orthorhombic I2SSb2Se (space group Pmn21) by PBEsol+D3 → theoretical maximum gap around the Fermi energy 1.361 eV, theoretical energy of the lowest unoccupied state relative to the highest occupied state 1.361 eV
monoclinic indium gallium aluminum oxide (InGa2AlO6) (space group Cm), neutral Li(i), 30-atom cell by RPBE → theoretical maximum gap around the Fermi energy 2.069 eV, theoretical energy of the lowest unoccupied state relative to the highest occupied state 0.000 eV
monoclinic scandium aluminum nitride (Sc7AlN8) (space group C2/m) by r²SCAN → theoretical maximum gap around the Fermi energy 0.496 eV, theoretical energy of the lowest unoccupied state relative to the highest occupied state 0.496 eV
2H-WSe2 (space group P63/mmc) by HSE06@PBE → theoretical maximum gap around the Fermi energy 1.429 eV, theoretical energy of the lowest unoccupied state relative to the highest occupied state 1.429 eV; vs experimental value: band gap 1.2 eV (n-type)
Mn2CrO4 (space group C2/c), N substituting for O (next to 2 Cr and 2 Mn), 1 in 16 by HSE → theoretical maximum gap around the Fermi energy 1.831 eV, theoretical energy of the lowest unoccupied state relative to the highest occupied state 1.831 eV, total magnetic moment per cell 7 μ_B, largest local magnetic moment (spin contribution) 4.472 μ_B
θ-aluminum(III) oxide (space group C2/m) by HSE06@PBE → theoretical maximum gap around the Fermi energy 6.290 eV, theoretical energy of the lowest unoccupied state relative to the highest occupied state 6.290 eV; vs experimental value: band gap 7.4 eV (θ)
tetragonal zinc thioindate (space group I41/amd), Al(Zn), 1 in 4 by GGA-PBEsol → theoretical maximum gap around the Fermi energy 1.150 eV, theoretical energy of the lowest unoccupied state relative to the highest occupied state 0.000 eV; vs experimental value: undoped ZnIn2S4 (phase not stated): optical gap 2.43 eV (powder, direct, hydrothermal microspheres, UV-Vis DRS Tauc plot)
rhombohedral yttrium scandium aluminum nitride (Y2ScAlN4) (space group R3m), O(N) (next to 3 Al and 3 Y), 1 in 16 by GGA-PBE → theoretical maximum gap around the Fermi energy 0.251 eV, theoretical energy of the lowest unoccupied state relative to the highest occupied state 0.000 eV